First-principles data

monoclinic Bi₃SbS₆ (P2₁/m, monoclinic) was studied in r2SCAN+rVV10, where its K_0 equals 35 GPa.
Within r2SCAN, tetragonal MnFeAl₄ (P4/mmm, tetragonal) is found to have a K_0 of 116 GPa.
monoclinic Co₂Ga₄O₉ (C2/m, monoclinic) was studied in r2SCAN+U, where its K_0 equals 190 GPa.
orthorhombic CdPt₃O₆ (Cmmm, orthorhombic) was studied in r2SCAN, where its K_0 equals 220 GPa.
Within r2SCAN, Ni2Pt9CuZn3Al (P4/mmm) is found to have a K_0 of 215 GPa.
trigonal Be₄AlC₂N (P3m1, trigonal) was studied in r2SCAN, where its K_0 equals 203 GPa.
Within r2SCAN, hexagonal Nb₃P₂N₂ (P6̄m2, hexagonal) is found to have a K_0 of 229 GPa.
Within r2SCAN, monoclinic NaLaMgTeO₆ (Pc, monoclinic) is found to have a K_0 of 133 GPa.
Within r2SCAN+rVV10, hexagonal NaNbSeS (P6₃mc, hexagonal) is found to have a K_0 of 78 GPa.
Within r2SCAN, rhombohedral Y₂WIr₃ (R3̄m, rhombohedral) is found to have a K_0 of 201 GPa.
tetragonal La₂Pd₅Si₂ (P4/mmm, tetragonal) was studied in r2SCAN, where its K_0 equals 120 GPa.
tetragonal K₃Na₂In₄I₉ (I4/mmm, tetragonal) was studied in r2SCAN+rVV10, where its K_0 equals 16 GPa.
Within r2SCAN, orthorhombic La₂Cu₉Ti₈Ru₄O₃₆ (Immm, orthorhombic) is found to have a K_0 of 226 GPa.
Within r2SCAN, rhombohedral Ti₂CO (R3̄m, rhombohedral) is found to have a K_0 of 239 GPa.
Within r2SCAN+rVV10, tetragonal Li₆MgTe₄ (P4₂/nmc, tetragonal) is found to have a K_0 of 28 GPa.
orthorhombic Er₃Cu₃AlSi₂ (Cmc2₁, orthorhombic) was studied in r2SCAN, where its K_0 equals 99 GPa.
hexagonal CsY₃Al₄Te₂ (P6̄m2, hexagonal) was studied in r2SCAN, where its K_0 equals 48 GPa.
cubic CuTcO₄ (P4̄3m, cubic) was studied in r2SCAN+U+rVV10, where its K_0 equals 94 GPa.
rhombohedral TiAl₈C₇ (R3̄m, rhombohedral) was studied in r2SCAN, where its K_0 equals 180 GPa.
Within r2SCAN, triclinic CsGa₄O(OH)₃F₈ (P1, triclinic) is found to have a K_0 of 90 GPa.
Within r2SCAN, L10 CoNi is found to have a K_0 of 224 GPa.
rhombohedral Zn₃W₃O₈ (R3m, rhombohedral) was studied in r2SCAN, where its K_0 equals 204 GPa.
orthorhombic Tl₃NbS₄ (Fdd2, orthorhombic) was studied in r2SCAN+rVV10, where its K_0 equals 20 GPa.
CaCoPt5Sb (P4/mmm) was studied in r2SCAN, where its K_0 equals 166 GPa.